formula	space group	system	theory	remark	E<sub>f</sub> [eV]
ZnHgCd<sub>2</sub>S<sub>4</sub>	Pmm2, #25	neutral antisite zinc on the cadmium sublattice (ZnCd), 32-atom cell, from the pure elements	r²SCAN	-	-0.3
InSb<sub>2</sub>Se<sub>3</sub>	P-3m1, #164	neutral antimony self-interstitial (Sb<sub>i</sub>), 48-atom cell, from the pure elements	vdW-DF-cx	doubtful: it includes the strain energy of another functional's geometry	1.7
AlZn<sub>2</sub>Pt<sub>4</sub>La	R-3m, #166	neutral missing platinum atom (VPt) (4-fold site), 32-atom cell, from the pure elements	r2SCAN+SOC	doubtful: it includes the strain energy of another functional's geometry	1.1
LaScAl4	C2/m	neutral Sc-on-La antisite, 36-atom cell, from the pure elements	HSE06	doubtful: it includes the strain energy of another functional's geometry	0.1
PdCuAl2	P4/mmm	neutral Al vacancy, 32-atom cell, from the pure elements	r²SCAN	doubtful	1.3
cesium hydride	P6<sub>3</sub>/mmc, #194	neutral missing hydrogen atom (VH), 36-atom cell, Cs-rich	LDA	doubtful: it includes the strain energy of another functional's geometry	0.5
AlPd<sub>6</sub>Mn	P4/mmm, #123	neutral carbon interstitial (C<sub>i</sub>), 32-atom cell, from the pure elements	r²SCAN	-	1.2
Ni<sub>5</sub>PdPtFe	P4/mmm, #123	neutral missing platinum atom (VPt), 32-atom cell, from the pure elements	PBEsol	-	1.5
BaPdZnAl	R3m	neutral Pd-on-Zn antisite, 32-atom cell, from the pure elements	HSE06	doubtful: it includes the strain energy of another functional's geometry	-0.8
Cu<sub>8</sub>Ir	I4/mmm, #139	neutral carbon interstitial (C<sub>i</sub>), 27-atom cell, Ir-rich	vdW-DF2	doubtful: it includes the strain energy of another functional's geometry	2.1
TiTa2VSi8	C2	neutral Ta vacancy, 36-atom cell, from the pure elements	LDA	doubtful: it includes the strain energy of another functional's geometry	1.4
Al<sub>5</sub>GaAs<sub>6</sub>	Pmm2, #25	neutral antisite gallium on the aluminum sublattice (GaAl) (site 3 of 3), 24-atom cell, from the pure elements	PBEsol	-	0.3
Pd<sub>2</sub>HfSi<sub>2</sub>	I4/mmm, #139	neutral antisite silicon on the palladium sublattice (SiPd), 25-atom cell, from the pure elements	PBEsol	-	1.6
SnLaMg	P6<sub>3</sub>/mmc, #194	neutral missing magnesium atom (VMg), 36-atom cell, from the pure elements	LDA	doubtful: it includes the strain energy of another functional's geometry	0.8
InB<sub>4</sub>PSb<sub>4</sub>	I-4, #82	neutral indium self-interstitial (In<sub>i</sub>), 30-atom cell, from the pure elements	PBEsol	-	4.2
lanthanum yttrium oxide	P-6m2, #187	neutral missing lanthanum atom (VLa), 45-atom cell, from the pure elements	HSE06	doubtful: it includes the strain energy of another functional's geometry	12.3
CsHPtF<sub>6</sub>	C2, #5	neutral missing fluorine atom (VF) (site 3 of 3), 36-atom cell, from the pure elements	r²SCAN	-	2.6
barium hexafluoroplumbate	R-3m, #166	neutral hydrogen interstitial (H<sub>i</sub>), 24-atom cell, from the pure elements	HSE06	-	0.0
Al<sub>5</sub>GaAs<sub>4</sub>Sb<sub>2</sub>	P3m1, #156	neutral missing arsenic atom (VAs) (site 3 of 4), 48-atom cell, from the pure elements	HSE06	doubtful: it includes the strain energy of another functional's geometry	4.5
Sb<sub>2</sub>SeTe<sub>2</sub>	P-1, #2	neutral antisite antimony on the tellurium sublattice (SbTe) (site 1 of 3), 30-atom cell, from the pure elements	r2SCAN+D4+SOC	doubtful: it includes the strain energy of another functional's geometry	0.8
vanadium(III) chloride	P-31m, #162	neutral missing chlorine atom (Va<sub>Cl</sub>), 24-atom cell, V-rich	LDA	doubtful: it includes the strain energy of another functional's geometry	1.0
Zn<sub>2</sub>Mg<sub>2</sub>Se<sub>3</sub>Te	Cm, #8	neutral missing zinc atom (VZn) (next to 4 Se), 32-atom cell, from the pure elements	PBEsol	-	3.4
Ni<sub>3</sub>PdCo<sub>3</sub>	I4mm, #107	neutral missing nickel atom (VNi) (next to 8 Co and 4 Ni), 35-atom cell, from the pure elements	MACE-MPA-0 (machine-learned potential)	-	1.9
TiNi2Si2	I4/mmm	neutral Ni vacancy, 25-atom cell, from the pure elements	SevenNet-l3i5 (machine-learned potential)	-	0.8
IrZr<sub>2</sub>	I4/mcm, #140	neutral iridium self-interstitial (Ir<sub>i</sub>), 24-atom cell, Zr-rich	r²SCAN	-	2.3
MnPt6Y	P4/mmm, #123	neutral H_i center, 32-atom simulation cell, with respect to the elemental phases	HSE06	doubtful: it includes the strain energy of another functional's geometry	0.1
IrNbTaTi	F-43m, #216	neutral missing titanium atom (VTi), 32-atom cell, from the pure elements	r2SCAN+SOC	-	3.7
InZnPd<sub>2</sub>	P4/mmm, #123	neutral missing indium atom (VIn), 32-atom cell, from the pure elements	PBEsol	-	1.2
Y2Nb2C3	P-1	neutral Nb interstitial, 35-atom cell, from the pure elements	PBEsol	-	4.2
Pt5NiGe3	Cm	neutral Ge-on-Pt antisite (site 3 of 3), 27-atom cell, from the pure elements	PET-MAD-S 1.6 (machine-learned potential)	-	1.7
ordered In<sub>0.1</sub>Al<sub>0.9</sub>Sb	P1, #1	neutral missing aluminum atom (VAl) (site 9 of 9), 40-atom cell, from the pure elements	r2SCAN+D4	doubtful	2.7
Nb<sub>5</sub>TaC<sub>3</sub>	R3, #146	neutral missing niobium atom (VNb) (site 2 of 3), 36-atom cell, from the pure elements	r2SCAN+SOC	doubtful: it includes the strain energy of another functional's geometry	5.2